Calculated properties

## wurtzite indium monoantimonide
PBEsol0 results
computed electronic gap between occupied and empty levels: 0.056 eV

## ordered Hf$_{0.5}$Ti$_{0.5}$O$_{2}$ (P2/c), titanium-site bismuth (BiTi), 25% Bi-doped
PBE0 results
computed electronic gap between occupied and empty levels: 1.675 eV
net spin magnetisation per cell: 1 Bohr magnetons
largest atomic spin magnetic moment: 0.141 Bohr magnetons

## GeBi$_{2}$Sb$_{2}$Te$_{7}$ (P3m1), tellurium-site phosphorus (PTe) (site 6 of 7), 14.3% P-doped
r2SCAN results
computed electronic gap between occupied and empty levels: 0.000 eV

## GeSi$_{2}$O$_{6}$ (C2), oxygen-site nitrogen (NO) (site 2 of 3), 16.7% N-doped
mBJ results
computed electronic gap between occupied and empty levels: 4.513 eV

## Mo$_{2}$W$_{2}$SSe$_{7}$ (P3m1), neutral sulfur antisite on the tungsten site (SW) (site 2 of 2), supercell size: 36 atoms
LDA results
computed electronic gap between occupied and empty levels: 0.000 eV

## Ga3AlAs4 (Cm), Pb substituting for Ga (site 1 of 3), 1 in 12
PBE+D3 results
computed electronic gap between occupied and empty levels: 0.000 eV

## LuCsS$_{2}$ (P6$_{3}$/mmc), neutral vacancy on the lutetium sublattice (VLu), supercell size: 32 atoms
HSE06 results
computed electronic gap between occupied and empty levels: 0.000 eV

## Cd3ZnS2Se2 (R3m), Cl substituting for S (next to 4 Cd), 25% Cl
PBEsol+D3 results
computed electronic gap between occupied and empty levels: 0.000 eV

## Hg$_{8}$S$_{3}$Se$_{3}$Te$_{2}$ (P3m1), neutral selenium antisite on the sulfur site (SeS) (site 1 of 3), supercell size: 48 atoms
r²SCAN+D3(BJ) results
computed electronic gap between occupied and empty levels: 0.000 eV

## SnHfS$_{3}$Se (P3m1), selenium-site arsenic (AsSe), 1-in-4 replacement
LDA results
computed electronic gap between occupied and empty levels: 0.000 eV

## In2Al3SbAs4 (P1)
PW91 results
computed electronic gap between occupied and empty levels: 0.068 eV

## ordered Sn$_{0.0625}$Ge$_{0.8125}$Si$_{0.125}$ (P3m1), neutral vacancy on the germanium sublattice (VGe) (site 8 of 13), supercell size: 64 atoms
PBE results
computed electronic gap between occupied and empty levels: 0.000 eV